DFT results

At the r²SCAN level, a Ga atom (bonded to 4 O; 3.79 Å from the defect) at interstitial H (charge -1; as a hydroxyl; nearest metals Zn at 2.7 Å, In at 2.7 Å, Ga at 3.0 Å, Ga at 3.1 Å and In at 3.2 Å) in low-density non-crystalline InGaZnO$_4$ (mass density 5.24 g/cm³) (remark: not checked against measurements; a learned potential made the glass; metals trap two of the electrons, and in HSE06 such forms are almost never as stable as charge +1; includes a lasting rearrangement of the glass; without the cell's charged background, about 0.2 eV higher per unit of positive charge; with the core hole its sign may differ) shows an initial-state Ga 1s binding-energy shift (relative to its element's mean in the defect-free film) of -0.25 eV and an initial-state Ga 1s binding-energy shift (relative to the same atom without the defect) of -0.16 eV.